Calculated properties

Al$_{2}$O$_{3}$(0001) (α phase, clean surface), F atom (in CF; bonded to C) of reacted CF2 (split into CF (on Al and O) and F (on Al)), adsorbed at an areal density of 0.73/nm²; r2SCAN+rVV10 (remark: other products may be lower); F–C bond length 1.31 Å; height along the surface normal, measured from the adsorbate-free slab's topmost heavy atom 2.4 Å